Computed values

compound, system, theory, remark, migration barrier of the pair of substitutional Si and a vacancy on Rh sites (along [-101]) [eV], migration barrier of the pair of substitutional Si and a vacancy on Rh sites (along [1-21]) [eV]
Si diffusion along the coherent interface of Rh(111) with Ru(0001), "domain matching at 1:1 surface unit cells, 0° twist, Ru carrying strains of -0.6% and -0.6%", DFT-PBEsol, the same calculation in r2SCAN missed its lab check; an idealized interface, 1.19, 1.19